Computed values

Compound	System	Theory	Remark	Result
α-cristobalite SiO2(101) with OSiMe3 and OH coverages of 2.4 and 2.4 nm⁻²	O atom (in a molecule with no bond to the surface; bonded to C and Si; one of 4 alike) of intact adsorbed Si(OEt)4, θ = 0.61 nm⁻²	r2SCAN+rVV10	one of several forms of this termination	O-C bond distance 1.43 Å; O-Si bond distance 1.62 Å; perpendicular height above the outermost heavy atom of the adsorbate-free substrate 1.8 Å
ferroelectric orthorhombic HfO2	Ta_{Hf}–Sr_{Hf} complex, charge -2, spin 1/2, about C1 symmetry, nucleus: O with 1 Ta at 2.05 Å and 2 Hf at 2.12 to 2.16 Å, 2.05 Å from the atom with the most spin	r2SCAN on HSE06 geometries	the electron may be partly the host's own; in a test radical the isotropic part was over 25% off the all-electron value	¹⁷O hyperfine coupling (Axx + Ayy + Azz)/3 -1.02 MHz; anisotropic part b of the ¹⁷O hyperfine interaction (A∥ = a_iso + 2b) -3.81 MHz